First-principles data

Task: estimate the rev-vdW-DF2 result for the dissociation of adsorbed COOH into adsorbed COH and O on Ni(111).
Answer: O–C distance in the transition state, breaking bond 1.79 Å, absolute value of the transition-state imaginary frequency, frozen slab 506 cm-1, net atomic Bader charges summed over the adsorbate in the transition state -0.82 e and ZPE correction to the forward barrier -0.09 eV

Task: estimate the r2SCAN-D4//ωB97X-D3(BJ) result for the gas-phase protolysis Rh(Me-amd)(CO)2 + CH3OH → Rh(CH3O)(CO)2 + HMe-amd (HMe-amd: N,N'-dimethylacetamidine, Me-amd: N,N'-dimethylacetamidinate) (remark: the same calculation in ωB97M-V missed its lab check on activation energies; the saddle lies below the separated products).
Answer: ΔH‡ (298 K, singlet path, vs. separated reactants) 9.7 kJ mol⁻¹

Task: estimate the HSE06 result for interstitial H near the interface of Al2O3 on As-terminated In0.5Ga0.5As(001) (in In₀.₅Ga₀.₅As, 1.6 Å from interface 2 (lower As-terminated In₀.₅Ga₀.₅As(001) face/Al₂O₃), bonded to 1 As for q = +1 and 1 As for q = -1) (remark: one site in one model; one charge is only metastable; not converged with the cell's size; this method missed its lab check; includes rebonding).
Answer: mass-weighted atomic displacement on charge capture or emission, ΔQ (+1/-1) 15.8 amu^½ Å

Task: estimate the rev-vdW-DF2 result for a 2 QL α-In₂Se₃ film (AbBcA BaCcB from bottom to top, four-coordinate sides on the outside) (+2% equibiaxial strain, bottom-up stacking notation, uppercase anions) (remark: not checked against measurements).
Answer: potential step ΔV (upper minus lower vacuum) 32.9 mV, interlayer shear mode frequency in the rigid-layer approximation 13.5 cm-1, interlayer breathing mode frequency in the rigid-layer approximation 22.2 cm-1 and site-averaged interlayer electrostatic potential difference φ_upper − φ_lower 33.7 mV

Task: estimate the r2SCAN+rVV10 result for polar orthorhombic (Pca21) Hf0.5Zr0.5O2 with Zn on 6.25% of the cation sites and compensating vacancies on 3.12% of the O sites (stress-free, one quasi-random Hf15Zr15Zn2O62 cell, single domain, axis 1 the long one and 3 along the polarization as counted from fluorite).
Answer: clamped-ion term e33^(0) 0.55 C m⁻², e33 (internal-strain contribution) -1.48 C m⁻² and frozen-ion elastic constant C33 436 GPa

Q: What does LAK + Boltzmann transport with a constant mean free path give for SrNiIn₄ (Cmcm, orthorhombic) (structure optimized with r2SCAN, axes chosen so that b > c > a) (remark: the same calculation in r2SCAN missed its lab check)?
A: The apparent carrier concentration from the magnitude of the mean Hall coefficient at 295 K is 9.14 ×10²² cm⁻³ and the Hall mobility at 295 K normalized to a 1 nm mean free path is 0.406 cm2/V·s.

Q: What does LAK on r2SCAN geometries give for an O atom (bonded to 4 Zn; 3.75 Å from the defect) at an O vacancy holding two H (charge +2; as one H on metal and a hydroxyl; the missing O was bonded to 1 In and 3 Zn; nearest metals Zn at 1.9 Å, Zn at 1.9 Å, In at 2.4 Å, Zn at 2.5 Å and Zn at 3.0 Å) in amorphous In-Zn oxide (In:Zn = 1:3) (remark: such values missed their lab check; a learned potential made the glass)?
A: The ¹⁷O quadrupole coupling C_Q (eQV_zz/h) is 0.97 MHz.

Q: What does optB88-vdW//r2SCAN+rVV10 give for the reaction [C2H3O2]* + Ti(NMe2)4 → NMe2* + [C2H3O2]Ti(NMe2)3 (Ti(NMe2)4 = tetrakis(dimethylamido)titanium) at a full inhibitor layer of acetic acid (bound by AcOH + OH* → C2H3O2* + H2O; 3.4 per nm²) on a-SiO₂ with a surface OH coverage of 4.1 per nm² (lateral cell area: 1.45 nm²) (remark: not checked against measurements; one patch of a glass that a learned potential made; the slab has a lower form)?
A: The final-state energy with products adsorbed, relative to reactants at infinite separation is -0.51 eV.

Task: estimate the r2SCAN+rVV10 result for single Sn atom on freestanding 1T-HfS₂ monolayer with two S vacancies at nearest sites on opposite faces (remark: not checked against measurements; may not be converged; assumes that the spin changes freely; leaving the opening costs more).
Answer: E_b for penetration through the sheet, from the landing site 0.94 eV

Task: estimate the LAK on r2SCAN geometries result for an In atom (bonded to 6 O; 2.61 Å from the defect) at interstitial H (charge -1; as a hydroxyl; nearest metals Zn at 2.5 Å, In at 2.6 Å, In at 2.6 Å, In at 3.0 Å and In at 3.3 Å) in a-InGaZnO (In:Ga:Zn = 10:1:1) (remark: such values missed their lab check, which had only other elements; a learned potential made the glass; it may ionize in a larger cell; metals trap two of the electrons, and in HSE06 such forms are almost never as stable as charge +1).
Answer: C_Q(¹¹⁵In) -145 MHz

Task: estimate the RPBE result for cluster of 2 Cu atoms on Mo(110) (lowest-lying isomer found, unreacted with the support) (remark: the same calculation in r2SCAN+rVV10 missed its lab check).
Answer: binding energy per atom relative to isolated adatoms (positive = bound) 0.08 eV, adatom detachment energy (one atom, final state an isolated adatom) 0.16 eV, E_f/atom, referenced to the bulk metal 0.01 eV and cohesive energy per atom of the adsorbed cluster, including its bonding to the surface, vs. free atoms (positive = bound) 3.03 eV

Task: estimate the r2SCAN+rVV10//rev-vdW-DF2 result for Ti(C₅H₅)Cl₃ in the solid state (2 formula units per primitive cell of the P21/m molecular crystal) (remark: the same calculation in rev-vdW-DF2 missed its lab check on differences between like compounds; melting and decomposition are ignored; a very soft mode may overstate the entropy and pressure).
Answer: log10 of the vapor pressure in Pa at 25 °C -0.8, log10 of the vapor pressure in Pa at 50 °C 0.3, log10 of the vapor pressure in Pa at 100 °C 2.2, log10 of the vapor pressure in Pa at 150 °C 3.6 and sublimation temperature T_sub at a vapour pressure of 1 mmHg 371 K

Q: What does r2SCAN on r2SCAN+rVV10 geometries give for the adsorbed product of the step O-H* + MoO2Cl2 → O-MoO2Cl* + HCl on hydroxylated rutile SnO2(110), with 4.7 terminal OH and 4.7 bridging OH per nm² (areal coverage of 0.78 per square nanometer) (remark: the product may have lower forms)?
A: The adsorbate-induced VL shift vs. the surface before adsorption is 0.66 eV.

Task: estimate the PBE0-D3(BJ)/SMD//B3LYP-D4 result for the aqueous oxidation of the Si-Si bond of SiH(OH)-SiH2 in the ring SiH(OH)(SiH2)3 (a cluster model of amorphous silicon) by HO2⁻ (explicit solvation by 3 extra waters, 1 molar etchant, oxidation in more than one elementary step) (remark: this method missed its lab check).
Answer: ΔG_RC relative to isolated reactants (T = 25 °C) -14.1 kJ mol⁻¹, G(TS1) − G(separated reactants) for Si–O formation at 25 °C 16.6 kJ mol⁻¹, Gibbs free energy of the intermediate (adduct) relative to the separated reactants at 25 °C -12.0 kJ mol⁻¹, Gibbs free energy change from the separate reactants to transition state 2 (Si–O bond formation, Si–Si and O–O bond rupture, H transfer) at 25 °C -9.8 kJ mol⁻¹ and G(product complex) − G(separated reactants) at 25 °C -549.9 kJ mol⁻¹

Task: estimate the PBE0-D3(BJ)/SMD//B3LYP-D4 result for the aqueous cleavage of the Ge-O bond of Ge(OH)F2-OGe(OH)3 (a cluster model of GeO2) by HCl (3 further explicit waters, etchant at 1 mol/L, its parts already together, associative path) (remark: this method missed its lab check).
Answer: ΔG‡ at 25 °C (maximum rise in G from the reactants or any prior minimum) 31.5 kJ mol⁻¹ and common logarithm of the transition-state theory (TST) rate per bond per second with 1 molar pre-associated etchant at 25 °C 7.3

Q: What does B2GP-PLYP-D3(BJ)//ωB97X-D3(BJ) give for the gas-phase dissociation Cu(NH2)(acac) → Cu(NH2) + acac (acac: acetylacetonato) (remark: not checked against measurements)?
A: The BDE(0 K) is 2.65 eV.

Q: What does DD-r2SCAN give for the nitrogen interstitial in monoclinic Ga₂O₃ (net spin moment: 2 μB for charge +1, 1 μB for charge 0, metastable defect configuration for charge +1) (remark: the host also self-traps holes; such values missed their lab check)?
A: The full width at half maximum of the emission band at 0 K for hole capture at charge 0 is 0.60 eV.

Task: estimate the a collision-limit estimate on r2SCAN-D4//PBE0-D3(BJ) result for the gas-phase reaction Si(NHEt)(OMe)3 → Si(OMe)3 + NHEt (remark: not checked against measurements).
Answer: log10 k_∞ (s⁻¹), upper bound, 200 °C -26.4, log10 k_∞ (s⁻¹), upper bound, 300 °C -18.3 and log10 k_∞ (s⁻¹), upper bound, 400 °C -12.6

Task: estimate the r2SCAN ΔSCF on HSE06 geometries result for an N atom (bonded to 3 Si at 1.70 to 1.84 Å; 1.7 Å from the defect's centre; 1.3 Å into the amorphous Si3N4 from the interface) at a Si dangling bond (backed by three N) (charge +1; 2.5 Å into the amorphous Si3N4 from the interface) in a stack of SiO₂/Si₃N₄ (model 2) (remark: atoms' shifts narrowly missed their lab check; one small model of the interface).
Answer: N 1s binding energy shift relative to the average inside the defect-free amorphous Si₃N₄ 1.72 eV

Q: What does r2SCAN+rVV10 give for Si3H8 adsorbed on amorphous Si₃N₄ with surface densities of 4.3 NH₂ and 4.3 NH per nm² (lateral cell area: 1.16 nm²) (remark: not checked against measurements; one patch of a glass that a learned potential made; the slab has a lower form)?
A: The ΔE_ads for the molecularly adsorbed state (negative = stable) is -0.60 eV.

Q: What does PBEsol on r2SCAN+rVV10 geometries give for a free-standing (001) film of 2 cation layers cut from monoclinic (P21/c) ZrO2 (with 2 H2O taken up on each face per 27 Å² cell) (remark: the same calculation in r2SCAN+rVV10 missed its lab check)?
A: The surface energy σ (mean of both faces, relative to the crystal and free H2O at 0 K) is -0.1 J m⁻² and the total-energy change on adsorption per H₂O added to the pristine slab (negative if stabilizing) is -1.560 eV.

Task: estimate the LAK with a full core hole on r2SCAN geometries result for an O atom (neighbours Ga at 1.89 Å (which has 4 O), In at 2.12 Å (6 O), Zn at 2.17 Å (4 O), In at 2.19 Å (5 O); 2.78 Å from the defect) at an O vacancy (charge 0; the missing O was bonded to 1 In, 1 Ga and 2 Zn; nearest metals In at 1.7 Å, Zn at 1.9 Å, Zn at 2.1 Å, Ga at 2.6 Å and In at 3.3 Å) in InGaZnO₄ in the amorphous state (convolved with a 1 eV broadening function, energies calibrated on the observed peak of ZnO) (remark: such values missed their lab check; a learned potential made the glass).
Answer: E_onset (O K-edge, σ = 0.25 Mb) 532.00 eV, spectral centroid E_c of the oxygen K-edge absorption in the range 528 to 548 eV 538.50 eV, location of the 1st of 2 maxima in the O K-edge absorption cross-section 533.8 eV and O K-edge NEXAFS peak energy (2nd peak out of 2) 538.8 eV

Q: What does RPBE on r2SCAN+rVV10 geometries give for a shorted FeCAP made of (001)-oriented Pca21 Hf₀.₅Zr₀.₅O₂ and W(110) electrodes (8 cation planes thick, ordered alloy, bcc W strained to fit the film, abrupt single-domain model, polarization counted from cubic fluorite, with 1/2 H added for each outermost cation at its top interface, at the top electrode) (remark: the same calculation in r2SCAN+rVV10 missed its lab check; includes any change in the interface's bonding)?
A: The Φ_n(P away from electrode) − Φ_n(P toward electrode) is 0.07 eV.

Q: What does r2SCAN-D4//ωB97X-D3(BJ) give for the homogeneous gas-phase protolytic reaction between SiH₃CH₃ and HCl producing SiH₃Cl and CH₄ (remark: the same calculation in ωB97M-V missed its lab check on activation energies)?
A: The ΔH‡ (298 K, singlet path, vs. separated reactants) is 148.4 kJ mol⁻¹.